First-principles data

1. a-HfO₂ (6.7 OH/nm²), C atom (bonded to 2 H and 2 C; one of 2 alike) of intact adsorbed BuOH, adsorbed at an areal density of 0.84/nm²: HSE06 ΔSCF on r²SCAN+rVV10 geometries (remark: its lab check passed, but had no case like this; one small patch, and a learned potential made the glass) C 1s core-level binding energy (CLBE, from the surface's pre-adsorption vacuum level, aligned to one measured peak) 289.66 eV